At the rev-vdW-DF2 level, the band of the O-H stretch of weakly hydrogen-bonded OH bonded to Si (the higher in wavenumber of 2 such; 2 modes per cell) at the reacting site before the step O-H* + Si(nPr)(OMe)3 → O-Si(OMe)3* + C3H8 on OH-terminated α-cristobalite SiO2(101) with 4.9 single Si-OH groups per nm² (1.6 nm² cell) (remark: not checked against measurements) shows an infrared band strength per cell for out-of-plane polarisation of 4.5 km/mol. According to DFT-PBEsol, the band of the symmetric Mo-O stretch of O bonded to Mo and Si (mixed with the Si-O stretch of O bonded to Mo and Si; one mode per cell) at the reacting site after the step O-H* + O-MoO2Cl* → (O)2MoO2* + HCl (earlier: MoO2Cl2 binds at O-H and loses Cl as HCl) on 2×1-reconstructed (100) face of silicon with each row consisting of identically oriented OH–Si–Si–H dimers (1.2 nm² cell) (remark: not checked against measurements; the product may have lower forms; rough, from few k-points) has a sum of the two in-plane components of the infrared intensity per cell of 32 km/mol. At the rev-vdW-DF2 level, the band of the O-H stretch of OH bonded to Ga and Hf (one mode per cell) at the reacting site after the step O-H* + HfCl4 → O-HfCl3* + HCl on amorphous InGaZnO4 surface model (OH coverage = 6.9 nm⁻²) (1.2 nm² cell) (remark: not checked against measurements; one small patch, and a learned potential made the glass; the product may have lower forms) shows an infrared band strength per cell for out-of-plane polarisation of 13 km/mol. According to DFT-PBEsol, the band of the rock of CH2 bonded to two C (mixed with the bend of CH bonded to two C and Ru; the lower in wavenumber of 2 such; one mode per cell) at the reacting site after the step Ru(chd)(CO)3 → Ru(chd)(CO)2* + CO (chd = 1,3-cyclohexadiene) on β-Si3N4(0001) with 6.0 NH2/nm² and 6.0 NH/nm² (1.5 nm² cell) (remark: not checked against measurements; the product may have lower forms) has an infrared band strength per cell for out-of-plane polarisation of 4.5 km/mol.